Relaxed structures from a DFT study of these cases:
- C on N's site with added H near the interface of Al2O3 on GaN(0001)
- C on N's site near the interface of Al2O3 on GaN(0001)

They can include metastable forms and reference structures, such as a clean host or a free molecule. Learned potentials proposed many of the starting structures, and made any amorphous part.

A periodic cell (Al52CGa75H4N74O79, charge +3), relaxed in r2SCAN:
285
Lattice="11.4785 0 0 -0.4415 11.47 0 -0.3313 -0.3754 23.6772" pbc="T T T"
N 7.836 5.501 0.035
N 0.785 10.091 0.04
N 8.723 2.463 0.11
N 2.516 4.006 0.068
N 10.935 4.792 0.12
N 6.53 0.174 0.23
N 0.328 1.69 0.185
N 4.732 6.264 0.174
N 1.67 7.07 0.246
N 6.95 8.557 0.153
N 3.893 9.364 0.186
N 10.03 7.846 0.289
N 9.146 10.898 0.288
Ga 5.151 1.485 0.653
Ga 2.153 2.196 0.675
Ga 10.462 3.008 0.735
Ga 7.337 3.742 0.653
Ga 4.297 4.467 0.735
Ga 2.536 10.627 0.727
Ga 8.288 0.737 0.836
Ga 1.216 5.248 0.761
Ga 9.548 6.02 0.763
Ga 6.537 6.755 0.757
Ga 3.468 7.576 0.803
Ga 0.328 8.363 0.816
Ga 5.656 9.83 0.81
Ga 10.959 11.339 0.781
Ga 8.668 9.093 0.87
N 5.181 1.442 2.659
N 2.11 2.2 2.669
N 10.492 2.971 2.71
N 7.381 3.734 2.68
N 4.288 4.488 2.722
N 1.217 5.27 2.725
N 9.573 6.043 2.72
N 6.506 6.794 2.729
N 2.532 10.619 2.705
N 10.949 11.381 2.741
N 8.28 0.7 2.78
N 3.42 7.563 2.755
N 0.34 8.337 2.768
N 8.707 9.105 2.804
N 5.637 9.858 2.759
Ga 6.499 0.184 3.342
Ga 3.435 0.928 3.314
Ga 0.356 1.698 3.317
Ga 8.712 2.492 3.328
Ga 5.623 3.212 3.312
Ga 2.528 3.974 3.325
Ga 10.906 4.78 3.269
Ga 7.813 5.51 3.326
Ga 4.744 6.273 3.336
Ga 3.861 9.357 3.347
Ga 1.657 7.051 3.356
Ga 10.039 7.819 3.354
Ga 6.943 8.572 3.381
Ga 0.791 10.118 3.383
Ga 9.174 10.891 3.373
N 10.869 4.801 5.219
N 6.529 0.175 5.308
N 3.445 0.908 5.285
N 0.359 1.707 5.328
N 5.627 3.217 5.296
N 2.506 3.969 5.338
N 7.812 5.525 5.3
N 4.735 6.279 5.309
N 1.637 7.036 5.347
N 10.045 7.826 5.329
N 6.961 8.585 5.339
N 3.863 9.337 5.316
N 0.779 10.114 5.349
N 9.19 10.89 5.341
N 8.747 2.484 5.351
Ga 10.529 3.025 5.772
Ga 8.293 0.677 5.92
Ga 5.198 1.43 5.929
Ga 7.385 3.751 5.909
Ga 4.296 4.495 5.91
Ga 1.135 5.266 5.859
Ga 9.564 6.052 5.891
Ga 6.499 6.804 5.925
Ga 3.417 7.553 5.915
Ga 0.323 8.332 5.948
Ga 5.631 9.861 5.924
Ga 11.386 -0.074 5.973
Ga 2.148 2.151 5.966
Ga 8.73 9.106 5.952
Ga 2.552 10.61 5.956
C 0.919 4.33 7.719
N -0.063 3.4 7.808
N -0.069 -0.045 7.949
N 8.324 0.659 7.894
N 5.244 1.416 7.889
N 2.27 2.019 7.931
N 7.409 3.765 7.884
N 4.302 4.491 7.867
N 9.511 6.095 7.875
N 6.494 6.827 7.884
N 3.415 7.532 7.886
N 0.314 8.322 7.929
N 8.758 9.123 7.918
N 5.644 9.859 7.886
N 2.557 10.554 7.917
Ga 5.601 3.211 8.502
Ga 4.75 6.268 8.506
Ga 6.981 8.613 8.521
Ga 3.908 9.342 8.541
Ga 6.524 0.144 8.555
Ga 3.54 0.812 8.61
Ga 8.414 2.365 8.627
Ga 2.653 3.8 8.584
Ga 7.747 5.567 8.574
Ga 10.029 7.851 8.607
Ga 0.797 10.128 8.619
Ga 9.222 10.889 8.6
Ga 0.556 1.621 8.69
Ga 1.738 7.379 8.694
Ga 10.554 4.913 8.784
N 5.663 3.236 10.419
N 4.791 6.297 10.42
N 6.997 8.661 10.448
N 6.535 0.231 10.497
N 8.783 2.468 10.455
N 2.634 3.935 10.524
N 7.824 5.543 10.526
N 10.071 7.747 10.546
N 3.872 9.345 10.474
N 9.243 10.88 10.537
N 3.45 0.88 10.556
N 0.395 1.624 10.644
N 10.854 4.754 10.603
N 1.699 7.012 10.555
N 0.817 9.999 10.575
Ga 1.266 5.182 11.012
Ga 7.399 3.744 11.082
Ga 4.413 4.534 11.1
Ga 6.509 6.879 11.105
Ga 3.531 7.571 11.122
Ga 8.767 9.109 11.126
Ga 5.646 9.911 11.093
Ga 8.31 0.639 11.202
Ga 5.193 1.495 11.184
Ga 10.517 2.887 11.188
Ga 2.561 10.577 11.239
Ga 2.192 2.168 11.266
Ga 0.321 8.24 11.305
Ga -0.489 11.246 11.338
Ga 9.507 6.063 11.371
H 8.374 0.681 12.726
O 1.089 5.035 12.819
O 4.816 1.925 12.929
O 7.338 3.346 12.864
O 4.816 4.774 12.92
O 6.589 7.407 12.851
O 3.891 7.504 12.903
O 9.081 8.951 12.934
O 5.317 10.02 12.886
O 1.852 2.459 13.061
O 10.401 3.004 13.077
O -0.243 10.692 13.108
O 2.544 10.806 13.094
O 9.02 6.127 13.169
O 0.23 7.828 13.158
Al 8.138 7.683 13.722
Al 5.61 3.286 13.769
Al 0.513 3.605 13.825
Al 5.298 8.413 13.847
Al 8.721 2.901 13.924
Al 4.066 6.059 13.932
Al 0.86 6.374 13.967
Al 4.142 10.932 13.977
Al 10.563 9.192 14.128
Al 1.136 11.106 14.346
Al 2.841 2.381 14.562
O 8.67 1.316 14.747
O 2.46 6.164 14.744
O -0.262 5.21 14.83
O 6.963 8.643 14.871
O 5.558 0.492 15.02
O 4.136 3.576 14.989
Al 9.354 5.741 14.965
O 4.256 9.446 14.989
O 5.093 6.873 15.074
O 9.643 7.637 15.105
O 3.083 0.701 15.185
O 0.44 0.761 15.218
O 6.693 2.978 15.21
O 8.987 4.027 15.195
O 0.692 9.572 15.23
O 9.436 10.255 15.233
Al 10.161 0.508 15.403
O 1.374 3.13 15.363
Al 7.048 1.173 15.613
O 7.538 5.961 15.658
Al 7.956 9.658 15.974
Al 6.505 7.331 16.159
Al 7.456 4.236 16.297
Al 4.529 0.848 16.52
Al 2.463 6.517 16.488
O 7.262 11.115 16.587
Al 0.63 2.007 16.669
Al 4.328 3.963 16.729
Al -0.113 5.125 16.652
Al 4.088 9.187 16.685
O 10.325 1.52 16.832
O 0.75 6.63 16.776
O 2.629 8.226 16.84
O 9.756 5.837 16.949
Al 0.961 8.996 16.887
Al 9.602 7.618 17.062
O 7.956 8.277 17.096
O 6.16 1.471 17.217
O 3.797 2.363 17.262
O 5.908 4.533 17.351
O 3.194 5.206 17.401
O 5.334 8.07 17.365
O 10.738 8.916 17.441
O 0.079 3.623 17.518
O 3.994 10.775 17.481
O 8.497 3.846 17.774
Al 9.517 2.468 18.049
Al 7.131 0.385 18.108
O 1.523 1.411 18.135
O 1.535 9.83 18.458
Al 9.049 5.37 18.714
O 8.484 1.199 18.78
Al 3.266 2.311 18.955
O 9.674 7.206 19
Al 5.062 7.685 19.078
Al 10.276 9.35 19.116
Al 1.539 -0.033 19.195
Al 5.872 4.641 19.187
O 5.905 10.804 19.274
O -0.63 11.054 19.297
Al 0.307 3.488 19.392
O 2.134 3.681 19.383
Al 2.909 5.33 19.378
O 4.628 6.014 19.407
O 1.639 6.646 19.422
O 3.736 8.82 19.44
O 8.682 10.139 19.371
Al 4.095 10.658 19.386
O 10.555 2.222 19.489
O 10.689 4.967 19.469
O 3.387 0.599 19.607
Al 9.864 0.523 19.695
O 4.793 3.268 19.65
O 7.511 5.212 19.703
Al 1.928 8.449 19.651
Al -0.22 6.679 19.834
O 6.492 8.1 19.946
Al 7.113 9.692 19.875
O 0.09 8.512 20.083
O 1.574 -0.29 21.135
O 6.711 2.078 21.347
O 0.517 3.624 21.318
O 3.02 5.159 21.304
O 3.972 10.623 21.339
O 9.323 0.646 21.424
Al 5.219 2.938 21.526
O 5.781 4.767 21.529
O 2.022 8.636 21.474
O 3.399 2.288 21.556
O 8.939 3.862 21.58
Al 7.578 5.134 21.634
O 10.771 6.33 21.571
O 7.235 9.762 21.647
Al 3.155 0.458 21.667
O 8.008 6.92 21.731
O 4.82 7.639 21.748
Al 2.224 3.647 21.84
O 10.019 9.276 21.752
Al 0.464 9.591 21.762
Al 8.328 2.138 21.89
Al 10.587 4.525 21.9
Al 6.62 8.072 21.884
Al 4.462 5.897 21.982
Al 3.651 8.999 22.001
Al 9.612 7.54 22.137
Al 8.756 10.489 22.141
H -0.022 1.289 22.84
H 6.237 -0.233 22.886
H 1.34 6.731 22.902
N 3.083 0.512 23.652
N 5.247 2.867 23.658

A periodic cell (Al52CGa75H4N74O79, charge +3), relaxed in r2SCAN:
285
Lattice="11.4785 0 0 -0.4415 11.47 0 -0.3313 -0.3754 23.6772" pbc="T T T"
N 5.595 3.235 0.025
N 0.79 10.09 0.041
N 8.731 2.46 0.124
N 2.524 4.005 0.071
N 10.943 4.787 0.111
N 7.854 5.498 0.063
N 6.535 0.171 0.239
N 0.331 1.688 0.186
N 4.745 6.265 0.176
N 1.68 7.065 0.245
N 6.959 8.553 0.162
N 3.902 9.367 0.186
N 10.036 7.834 0.3
N 9.148 10.892 0.29
Ga 5.152 1.476 0.674
Ga 2.153 2.195 0.683
Ga 7.352 3.74 0.68
Ga 4.299 4.475 0.737
Ga 2.538 10.628 0.731
Ga 8.294 0.732 0.849
Ga 10.473 3.011 0.753
Ga 1.214 5.246 0.771
Ga 9.572 6.007 0.791
Ga 6.547 6.754 0.77
Ga 3.475 7.58 0.802
Ga 0.336 8.361 0.82
Ga 5.662 9.828 0.818
Ga 10.961 11.338 0.789
Ga 8.678 9.088 0.883
N 5.188 1.437 2.678
N 2.113 2.195 2.666
N 10.505 2.966 2.716
N 7.402 3.727 2.694
N 4.315 4.486 2.714
N 1.232 5.259 2.725
N 6.536 6.785 2.741
N 3.444 7.561 2.749
N 2.543 10.618 2.707
N 10.957 11.371 2.74
N 8.291 0.688 2.784
N 9.618 6.013 2.755
N 0.356 8.328 2.764
N 8.728 9.088 2.814
N 5.653 9.851 2.765
Ga 3.431 0.93 3.333
Ga 0.357 1.692 3.349
Ga 5.644 3.209 3.327
Ga 2.549 3.968 3.33
Ga 4.766 6.272 3.348
Ga 6.513 0.179 3.364
Ga 8.736 2.479 3.367
Ga 10.949 4.743 3.362
Ga 7.849 5.498 3.357
Ga 1.678 7.041 3.365
Ga 10.066 7.801 3.383
Ga 6.962 8.567 3.401
Ga 3.872 9.354 3.361
Ga 0.799 10.108 3.392
Ga 9.186 10.881 3.394
N 6.524 0.174 5.32
N 3.428 0.929 5.301
N 0.352 1.686 5.316
N 8.746 2.461 5.328
N 5.65 3.216 5.296
N 2.554 3.97 5.29
N 10.943 4.737 5.318
N 7.857 5.508 5.316
N 4.765 6.283 5.31
N 1.673 7.043 5.313
N 10.07 7.797 5.342
N 6.974 8.58 5.35
N 3.873 9.352 5.319
N 0.789 10.098 5.343
N 9.191 10.872 5.348
Ga 5.189 1.438 5.942
Ga 7.414 3.731 5.949
Ga 4.317 4.494 5.916
Ga 6.537 6.789 5.946
Ga 3.433 7.564 5.943
Ga -0.083 -0.091 5.989
Ga 8.295 0.673 5.959
Ga 2.106 2.197 5.964
Ga 10.514 2.958 5.978
Ga 1.236 5.255 5.969
Ga 9.624 6.014 5.963
Ga 0.354 8.311 5.98
Ga 8.753 9.084 5.971
Ga 5.638 9.862 5.953
Ga 2.546 10.622 5.968
N -0.067 -0.11 7.946
N 8.299 0.65 7.913
N 5.181 1.439 7.892
N 2.103 2.186 7.93
N 10.505 2.92 7.938
N 7.422 3.727 7.901
N 4.327 4.5 7.864
C 1.207 5.259 7.945
N 9.608 6.007 7.914
N 6.552 6.804 7.891
N 3.448 7.586 7.892
N 0.356 8.308 7.936
N 8.779 9.075 7.924
N 5.645 9.874 7.901
N 2.539 10.623 7.919
Ga 5.651 3.213 8.511
Ga 4.778 6.295 8.493
Ga 6.991 8.604 8.521
Ga 3.882 9.364 8.548
Ga 6.525 0.185 8.557
Ga 3.439 0.913 8.595
Ga 0.351 1.655 8.643
Ga 8.738 2.426 8.553
Ga 2.601 3.947 8.569
Ga 10.903 4.714 8.61
Ga 7.846 5.513 8.572
Ga 1.706 7.058 8.598
Ga 10.08 7.769 8.599
Ga 0.802 10.078 8.628
Ga 9.205 10.863 8.583
N 5.635 3.25 10.424
N 4.787 6.319 10.407
N 6.992 8.665 10.447
N 6.489 0.247 10.498
N 3.401 0.921 10.535
N 8.738 2.435 10.485
N 2.614 3.963 10.512
N 7.815 5.529 10.521
N 10.074 7.742 10.543
N 3.858 9.376 10.476
N 9.223 10.879 10.527
N 0.348 1.628 10.627
N 10.857 4.728 10.576
N 1.708 7.039 10.573
N 0.804 10.013 10.58
Ga 1.217 5.217 11.009
Ga 7.396 3.717 11.063
Ga 4.387 4.56 11.089
Ga 6.514 6.867 11.09
Ga 3.496 7.589 11.107
Ga 8.776 9.102 11.111
Ga 5.633 9.918 11.079
Ga 8.28 0.659 11.18
Ga 5.148 1.519 11.177
Ga 2.12 2.201 11.231
Ga 10.473 2.917 11.175
Ga 2.536 10.602 11.227
Ga 9.534 6.016 11.309
Ga 0.337 8.234 11.283
Ga -0.51 11.266 11.324
H 8.306 0.556 12.719
O 1.103 5.038 12.833
O 6.597 7.402 12.836
O 4.795 1.944 12.932
O 7.321 3.359 12.869
O 4.798 4.789 12.909
O 3.9 7.514 12.891
O 9.084 8.963 12.926
O 5.333 10.011 12.88
O 1.831 2.46 13.048
O 10.393 3.002 13.09
O 9.034 6.131 13.142
O -0.244 10.717 13.103
O 2.554 10.832 13.088
O 0.228 7.853 13.164
Al 8.151 7.679 13.69
Al 5.607 3.309 13.753
Al 0.502 3.61 13.808
Al 5.306 8.399 13.826
Al 8.723 2.913 13.905
Al 4.046 6.071 13.924
Al 0.851 6.385 13.951
Al 4.157 10.91 13.951
Al 10.575 9.204 14.1
Al 1.136 11.136 14.333
Al 2.834 2.401 14.537
O 8.657 1.32 14.723
O -0.277 5.229 14.828
O 2.446 6.197 14.755
Al 9.35 5.74 14.93
O 6.969 8.636 14.858
O 5.542 0.489 15.002
O 4.121 3.602 14.977
O 4.257 9.436 14.977
O 5.094 6.869 15.065
O 9.647 7.632 15.102
O 3.058 0.733 15.198
O 0.428 0.779 15.211
O 6.669 2.983 15.215
O 8.982 4.024 15.195
O 0.705 9.607 15.231
O 9.443 10.256 15.224
Al 10.15 0.513 15.382
O 1.362 3.148 15.36
Al 7.033 1.178 15.592
O 7.54 5.959 15.65
Al 7.96 9.655 15.953
Al 6.507 7.331 16.139
Al 7.458 4.238 16.284
Al 4.509 0.851 16.496
Al 2.438 6.518 16.499
Al -0.133 5.107 16.64
O 7.258 11.114 16.565
Al 0.619 2.007 16.651
Al 4.324 3.978 16.709
Al 4.08 9.18 16.67
O 10.309 1.506 16.829
O 0.743 6.582 16.836
O 2.61 8.232 16.853
Al 0.968 9.057 16.889
O 9.744 5.835 16.967
Al 9.613 7.62 17.032
O 7.965 8.283 17.09
O 6.145 1.46 17.203
O 3.798 2.377 17.251
O 5.904 4.545 17.337
O 3.202 5.217 17.413
O 5.331 8.069 17.358
O 10.751 8.916 17.441
O 0.045 3.608 17.524
O 3.979 10.774 17.467
O 8.484 3.842 17.78
Al 9.512 2.466 18.043
Al 7.127 0.377 18.083
O 1.518 1.422 18.138
O 1.543 9.853 18.472
Al 9.049 5.375 18.704
O 8.469 1.196 18.779
Al 3.241 2.309 18.921
O 9.681 7.221 19.013
Al 5.064 7.687 19.068
Al 10.265 9.33 19.115
Al 1.525 -0.021 19.207
Al 5.874 4.649 19.152
O 5.897 10.805 19.261
O -0.639 11.046 19.304
Al 0.298 3.48 19.389
O 2.131 3.683 19.387
Al 2.91 5.334 19.371
O 4.636 6.017 19.422
O 1.646 6.649 19.446
O 3.739 8.821 19.446
O 8.676 10.137 19.386
Al 4.085 10.663 19.365
O 10.543 2.214 19.495
O 10.678 4.96 19.497
O 3.385 0.615 19.612
O 4.802 3.275 19.642
Al 9.851 0.515 19.69
O 7.504 5.214 19.705
Al 1.93 8.454 19.651
Al -0.215 6.681 19.833
O 6.49 8.1 19.949
Al 7.101 9.697 19.875
O 0.095 8.52 20.09
O 1.572 -0.275 21.144
O 0.518 3.611 21.322
O 3.026 5.156 21.308
O 3.975 10.633 21.336
O 9.311 0.645 21.427
O 6.694 2.069 21.389
Al 5.207 2.951 21.479
O 2.026 8.648 21.477
O 3.418 2.298 21.577
O 8.93 3.86 21.587
O 5.785 4.76 21.562
Al 7.578 5.134 21.623
O 10.778 6.334 21.578
Al 3.162 0.464 21.663
O 8.005 6.915 21.742
O 7.224 9.764 21.651
Al 2.224 3.649 21.838
O 4.823 7.643 21.758
O 10.014 9.27 21.762
Al 0.464 9.594 21.756
Al 8.33 2.136 21.901
Al 10.587 4.527 21.882
Al 6.62 8.072 21.882
Al 4.465 5.902 21.978
Al 3.656 9.008 21.994
Al 9.614 7.535 22.143
Al 8.75 10.484 22.139
H -0.024 1.294 22.841
H 6.232 -0.225 22.893
H 1.343 6.727 22.901
N 3.089 0.513 23.657

A periodic cell (Al52CGa75H4N74O79, charge +4, net moment 1 μB), relaxed in r2SCAN:
285
Lattice="11.4785 0 0 -0.4415 11.47 0 -0.3313 -0.3754 23.6772" pbc="T T T"
N 7.842 5.498 0.033
N 0.792 10.084 0.033
N 8.73 2.459 0.112
N 2.523 4.003 0.064
N 10.941 4.788 0.131
N 6.956 8.552 0.149
N 6.533 0.167 0.217
N 0.331 1.685 0.184
N 4.743 6.261 0.161
N 3.901 9.361 0.174
N 1.677 7.062 0.251
N 10.033 7.84 0.287
N 9.15 10.89 0.277
Ga 5.157 1.478 0.638
Ga 2.164 2.185 0.642
Ga 7.34 3.74 0.635
Ga 10.467 3.002 0.727
Ga 4.313 4.465 0.709
Ga 6.543 6.753 0.747
Ga 2.543 10.619 0.713
Ga 8.29 0.724 0.814
Ga 1.227 5.24 0.753
Ga 9.55 6.019 0.754
Ga 3.483 7.574 0.78
Ga 0.33 8.36 0.8
Ga 5.662 9.825 0.797
Ga 10.961 11.326 0.761
Ga 8.672 9.089 0.861
N 2.125 2.18 2.641
N 5.19 1.435 2.651
N 10.499 2.961 2.736
N 7.384 3.737 2.666
N 4.312 4.486 2.699
N 9.579 6.04 2.723
N 6.517 6.79 2.724
N 3.441 7.562 2.738
N 5.645 9.852 2.75
N 2.538 10.609 2.697
N 10.952 11.363 2.725
N 8.282 0.683 2.762
N 1.234 5.263 2.754
N 0.341 8.334 2.757
N 8.714 9.098 2.799
Ga 10.904 4.784 3.236
Ga 6.503 0.174 3.333
Ga 3.449 0.912 3.301
Ga 0.384 1.667 3.273
Ga 8.685 2.474 3.283
Ga 5.635 3.204 3.297
Ga 2.573 3.939 3.266
Ga 7.817 5.506 3.324
Ga 4.758 6.27 3.322
Ga 1.68 7.081 3.308
Ga 3.873 9.355 3.337
Ga 10.043 7.818 3.353
Ga 6.949 8.569 3.374
Ga 0.799 10.111 3.373
Ga 9.177 10.883 3.362
N 6.53 0.17 5.301
N 3.446 0.903 5.278
N 0.375 1.678 5.303
N 8.723 2.468 5.318
N 5.641 3.212 5.286
N 2.55 3.936 5.298
N 10.905 4.78 5.269
N 7.834 5.519 5.301
N 4.745 6.276 5.299
N 1.657 7.048 5.328
N 10.053 7.812 5.33
N 6.965 8.581 5.334
N 3.868 9.335 5.309
N 0.784 10.099 5.341
N 9.191 10.885 5.332
Ga 10.512 2.959 5.543
Ga 1.23 5.242 5.544
Ga 8.29 0.662 5.92
Ga 5.202 1.426 5.919
Ga 2.147 2.141 5.949
Ga 7.391 3.751 5.91
Ga 4.325 4.492 5.89
Ga 9.574 6.05 5.921
Ga 6.511 6.801 5.923
Ga 3.438 7.556 5.915
Ga 8.731 9.1 5.947
Ga 5.636 9.859 5.922
Ga 2.555 10.603 5.948
Ga 0.324 8.322 5.952
Ga 10.946 11.37 5.966
N -0.074 -0.079 7.941
N 8.324 0.676 7.891
N 5.233 1.425 7.88
N 2.237 2.036 7.915
N 7.408 3.769 7.882
N 4.294 4.497 7.85
N 9.487 6.117 7.89
N 6.482 6.83 7.88
N 3.402 7.536 7.883
N 0.309 8.307 7.928
N 8.743 9.135 7.912
N 5.637 9.868 7.881
N 2.546 10.562 7.91
N -0.147 3.38 8.026
C 0.741 4.264 7.995
Ga 5.614 3.214 8.501
Ga 4.742 6.283 8.509
Ga 6.969 8.619 8.523
Ga 3.902 9.349 8.543
Ga 6.521 0.154 8.555
Ga 3.536 0.815 8.598
Ga 8.435 2.382 8.635
Ga 2.712 3.763 8.591
Ga 7.733 5.573 8.584
Ga 10.011 7.877 8.614
Ga 0.797 10.101 8.624
Ga 9.204 10.891 8.605
Ga 0.572 1.523 8.728
Ga 1.73 7.37 8.709
Ga 10.546 5.06 8.919
N 5.648 3.248 10.415
N 4.778 6.308 10.418
N 6.985 8.671 10.447
N 6.522 0.242 10.493
N 3.433 0.893 10.541
N 8.772 2.474 10.467
N 2.606 3.954 10.501
N 7.814 5.554 10.536
N 3.861 9.356 10.471
N 9.229 10.888 10.539
N 1.692 7.024 10.569
N 10.058 7.754 10.553
N 0.805 10.003 10.575
N 0.376 1.626 10.65
N 10.833 4.785 10.715
Ga 7.389 3.752 11.09
Ga 4.405 4.55 11.105
Ga 1.254 5.205 11.056
Ga 6.496 6.891 11.112
Ga 3.522 7.586 11.132
Ga 8.751 9.118 11.137
Ga 5.635 9.922 11.099
Ga 8.294 0.648 11.212
Ga 5.181 1.504 11.183
Ga 10.496 2.898 11.215
Ga 2.551 10.585 11.239
Ga 2.178 2.172 11.27
Ga 0.309 8.246 11.322
Ga 9.48 6.087 11.425
Ga -0.507 11.239 11.355
H 8.353 0.666 12.736
O 4.796 1.939 12.923
O 7.33 3.347 12.867
O 4.808 4.781 12.918
O 1.137 5.035 12.857
O 6.578 7.428 12.852
O 3.884 7.514 12.908
O 9.073 8.952 12.94
O 5.3 10.034 12.888
O 1.847 2.459 13.056
O 10.399 3 13.098
O -0.251 10.686 13.114
O 2.532 10.811 13.087
O 8.985 6.137 13.201
O 0.219 7.818 13.165
Al 8.12 7.697 13.74
Al 5.605 3.289 13.774
Al 0.512 3.611 13.843
Al 8.709 2.91 13.943
Al 4.066 6.069 13.938
Al 5.288 8.429 13.855
Al 0.869 6.381 13.995
Al 4.124 10.95 13.987
Al 10.553 9.189 14.147
Al 1.13 11.099 14.353
Al 2.846 2.376 14.555
O 8.671 1.32 14.751
O -0.263 5.213 14.838
O 2.471 6.175 14.763
O 6.956 8.656 14.881
O 5.561 0.505 15.017
O 4.139 3.575 14.988
Al 9.347 5.753 14.988
O 4.245 9.459 14.993
O 5.096 6.885 15.075
O 9.637 7.648 15.119
O 3.094 0.691 15.172
O 0.446 0.758 15.228
O 6.699 2.983 15.208
O 8.983 4.038 15.207
O 0.689 9.562 15.231
O 9.434 10.263 15.241
Al 10.164 0.517 15.409
O 1.385 3.125 15.363
Al 7.051 1.177 15.617
O 7.536 5.971 15.68
Al 7.955 9.669 15.984
Al 6.501 7.342 16.169
Al 7.451 4.242 16.305
Al 4.535 0.853 16.522
Al 2.472 6.526 16.501
O 7.26 11.125 16.593
Al 0.636 2.018 16.675
Al 4.322 3.963 16.73
Al -0.106 5.143 16.659
Al 4.088 9.195 16.69
O 10.329 1.542 16.831
O 0.75 6.659 16.759
O 2.637 8.23 16.855
Al 0.956 8.976 16.888
O 9.761 5.846 16.959
Al 9.592 7.626 17.077
O 7.95 8.291 17.108
O 6.161 1.482 17.22
O 3.791 2.362 17.258
O 5.901 4.533 17.352
O 3.188 5.204 17.411
O 5.33 8.076 17.371
O 10.733 8.92 17.448
O 0.107 3.643 17.523
O 3.998 10.783 17.485
O 8.496 3.852 17.779
Al 7.127 0.393 18.113
O 1.528 1.419 18.143
Al 9.506 2.47 18.052
O 1.534 9.827 18.457
Al 9.05 5.371 18.72
O 8.483 1.199 18.786
Al 3.261 2.307 18.951
O 9.672 7.205 19.011
Al 5.064 7.684 19.082
Al 10.283 9.358 19.121
Al 1.544 -0.035 19.192
Al 5.871 4.638 19.186
O 5.908 10.804 19.275
O -0.626 11.061 19.297
Al 0.309 3.488 19.392
O 2.139 3.678 19.405
Al 2.908 5.33 19.379
O 4.629 6.013 19.416
O 1.636 6.645 19.415
O 3.74 8.821 19.45
O 8.689 10.144 19.386
Al 4.1 10.659 19.386
O 10.553 2.228 19.486
O 10.688 4.965 19.484
O 3.389 0.598 19.61
O 4.796 3.262 19.648
Al 1.932 8.448 19.646
Al 9.869 0.527 19.694
O 7.51 5.21 19.705
Al -0.219 6.68 19.839
O 6.5 8.096 19.942
Al 7.116 9.69 19.868
O 0.093 8.513 20.086
O 1.578 -0.294 21.135
O 6.719 2.072 21.346
O 0.516 3.614 21.326
O 3.017 5.166 21.306
O 3.981 10.625 21.337
O 9.335 0.648 21.427
Al 5.225 2.93 21.513
O 5.785 4.759 21.529
O 2.027 8.628 21.472
O 3.406 2.285 21.561
O 8.943 3.861 21.587
Al 7.58 5.131 21.624
O 10.783 6.329 21.58
O 7.235 9.76 21.643
Al 3.161 0.455 21.654
O 8.012 6.915 21.731
O 4.829 7.638 21.743
Al 2.228 3.645 21.82
O 10.024 9.271 21.753
Al 0.47 9.584 21.752
Al 8.337 2.136 21.884
Al 10.591 4.525 21.894
Al 6.626 8.069 21.874
Al 4.469 5.896 21.964
Al 3.658 8.997 21.984
Al 9.615 7.537 22.13
Al 8.759 10.483 22.125
H -0.034 1.29 22.838
H 6.235 -0.242 22.871
H 1.343 6.716 22.906
N 3.091 0.502 23.642
N 5.256 2.858 23.649
